compound  symmetry  system  theory  result
ordered Cd₀.₂₅Hg₀.₇₅Se₀.₇₅Te₀.₂₅  R3m  -  Stillinger-Weber (force field)  volume per atom 29.4 Å^3/atom
ordered NaIn₀.₅Al₀.₅Se₂  I4̄  -  HSE06  calculated Eg (direct) 2.979 eV
ZrTeHBr  R3m  -  HSE06+D3  calculated Eg 2.08 eV
HfVI6  C2/m  +1.5% biaxial strain in the (0001) plane, other dimensions held  GW (G0W0@r2SCAN)  calculated Eg 2.07 eV
CuHg₂AlTe₄  I4̄2m  -  HSE06  average electron effective mass 0.08 m₀
α-oxygen (O)  -  at 1.5 GPa  r2SCAN+D3(BJ)+SOC  highest spin moment of any atom 0.831 Bohr magnetons; largest orbital moment magnitude on any atom 0.001 Bohr magnetons
Pd3Te2  R32  -  r2SCAN  out-of-plane (c-axis) ρλ product 21.45 10⁻¹⁶ Ω m²
SnP3  Pmm2  on the lattice of SnAs3  LDA  lowest zone-center optical phonon frequency (negative if imaginary) -264.8 cm^-1